Computed values

crystal & case & method & remark & result \\
\hline
an isolated pair of neutral K atoms & lowest electronic state found, relative to the separate atoms & scalar-relativistic LDA & not checked against measurements & interaction energy (0.2 Å apart) 7108.5 eV; interaction energy (0.25 Å apart) 4568.1 eV; interaction energy (0.3 Å apart) 3073.3 eV; interaction energy (0.35 Å apart) 2109.0 eV; interaction energy (0.4 Å apart) 1500.6 eV; interaction energy (0.45 Å apart) 1104.7 eV \\
electron-induced dipolar dissociation of gaseous IrO4 into O⁻ and IrO3⁺ & - & PBE0-D3(BJ)//ωB97X-D3(BJ) & not checked against measurements & thermochemical threshold energy at 0 K 11.66 eV \\
RuAl (CsCl prototype), Σ5 (310)[001] symmetric tilt grain boundary, interstitial O & 1 solute atom per 0.84 nm² & PBEsol & not checked against measurements & Rice-Wang change in the work of separation per solute atom (negative if embrittling) (solute left where the cleavage finds it) -0.56 eV \\
NH2/NH-terminated β-Si3N4(0001) (6.0 NH2/nm², 6.0 NH/nm²) & etch step (*N)2(*NH)Si(CH3) + H2O(g) → (*N)2Si(CH3)(OH)···*NH2 (H2O adding across the Si-N back bond (to *NH)), 1.50 nm² surface cell & transition-state theory on HSE06-D3(BJ)//r2SCAN+rVV10 with a ωB97M-V cluster correction & r2SCAN+rVV10 missed its lab check on barriers & log10 of the rate of crossing the barrier in s⁻¹ (from the gas at 1 Torr, per free site, 25 °C) -28.0; log10 of the rate of crossing the barrier in s⁻¹ (from the gas at 1 Torr, per free site, 250 °C) -15.3; log10 of the rate of crossing the barrier in s⁻¹ (from the gas at 1 Torr, per free site, 600 °C) -8.5; log10 of the rate constant of crossing the barrier in s⁻¹ (from the adsorbed state, 25 °C) -24.4; log10 of the rate constant of crossing the barrier in s⁻¹ (from the adsorbed state, 250 °C) -8.8; log10 of the rate constant of crossing the barrier in s⁻¹ (from the adsorbed state, 600 °C) -0.4 \\